First-principles data

Crystal; Space group; System; Theory; Remark; Result
SiH4 adsorbed on Si-terminated CoSi2(111) precovered with 5.4 Co per nm²; -; 1.12 nm² cell; rev-vdW-DF2; "an adsorbed state may be short-lived; it may split as it lands"; "q_Bader(ads) -0.08 e; work function change upon adsorption, ΔΦ 0.14 eV; highest harmonic vibrational frequency of the adsorbate 2122 cm^-1"
MoP; P-6m2; Os solute, Δμi ≤ 0 and vacancy E_f ≥ 0 as the only bounds on the rich limits, no limits from other compounds; r2SCAN meta-GGA; not checked against measurements; "activation energy for interstitial diffusion at equilibrium under Mo-rich conditions, referenced to the most stable site 6.54 eV; activation energy for interstitial diffusion at equilibrium under P-rich conditions, referenced to the most stable site 7.95 eV"
N dangling bond (backed by two Si) with added OH near the interface of nitrided SiO2 on Si(001); -; in the amorphous SiO2, 2.0 Å away from interface 2; HISS; "one site in one model; the site was built around H, so may be tight; a lower structure may be missing; not checked against measurements"; "Eb (positive if bound) relative to an isolated OH radical at fixed charge 0 2.50 eV; binding energy (positive if bound) relative to a free OH radical, Fermi level at the VBM of Si 2.50 eV; OH-radical binding energy, positive if bound, Fermi level at the gap center of Si 1.84 eV; binding energy (positive if bound) relative to a free OH radical, Fermi level at the CBM of Si 1.14 eV"
aqueous cleavage of the Si-C bond of Si(OH)2-CH2 in the ring Si(OH)2CH2(SiH2CH2) (a cluster model of SiC or SiCO) by HF; -; 3 additional explicit H₂O, etchant at 1 mol L⁻¹, associative reaction path; LC-ωPBE-D3(BJ)/SMD//B3LYP-D4; this method missed its lab check; "ΔG of the reactant complex vs. separated reactants (25 °C) 23.7 kJ mol⁻¹; ΔG at 25 °C from the separated reactants to the first transition state (Si–F bond formation with hydrogen transfer) 70.0 kJ mol⁻¹; ΔG of the adduct intermediate with respect to the separate reactants at 25 °C 68.7 kJ mol⁻¹; Gibbs free energy of TS2 (Si–C bond cleavage with 2 H transfers) relative to the separated reactants at 25 °C 103.4 kJ mol⁻¹; Gibbs free energy change from the separated reactants to the product complex at 25 °C -165.7 kJ mol⁻¹"
surface-bound Al(CH3CH(CH2)CH3)3 on Ni2Al3(10-11) with aluminum termination; -; -; rev-vdW-DF2; some starts fell apart, so it may be short-lived; "ΔE_ZPE upon adsorption -0.02 eV; q_Bader(ads) -0.62 e; ΔΦ upon adsorption (1 adsorbate per 1.93 nm²) -0.17 eV; highest harmonic vibrational frequency of the adsorbate 3007 cm^-1"
a-In-Zn-O (cation ratio In:Zn = 5:1); -; "O atom (of a hydroxyl; neighbours In at 2.24 Å (which has 6 O), In at 2.42 Å (5 O), In at 2.51 Å (5 O); H at 0.971 Å; 0.97 Å from the defect) at an O vacancy holding two H (charge +2; as one H on metal and a hydroxyl; the missing O was bonded to 3 In; nearest metals In at 2.0 Å, In at 2.3 Å, In at 2.7 Å, Zn at 2.8 Å and In at 3.5 Å)"; LAK ΔSCF on r2SCAN geometries; "a learned potential made the glass; without the cell's charged background, about 0.2 eV higher per unit of positive charge"; O 1s BE shift vs. mean O BE of the defect-free film 1.84 eV
wet-etch reaction in which liquid water breaks the Si-Si bond of silicon modeled as a SiH(SiH3)2-SiH3 cluster; -; 4 additional explicit water molecules, pure water, associative pathway, not the lowest one found; r2SCAN-D4/SMD//B3LYP-D4; this method missed its lab check; ΔG‡(25 °C, largest rise from reactants or any earlier minimum) 142.5 kJ mol⁻¹
the Σ19 (331)[1-10] symmetric tilt grain boundary in fcc Ir; -; pulled along its normal at 0 K with the lateral lattice held, 28-site bicrystal 2.7 Å across at its narrowest with boundaries 13 Å apart, 450 eV cutoff; r2SCAN meta-GGA; -; "mean lateral stress at the highest normal stress, tension positive 23.3 GPa; shear stress on the boundary plane at the peak normal stress 0.0 GPa"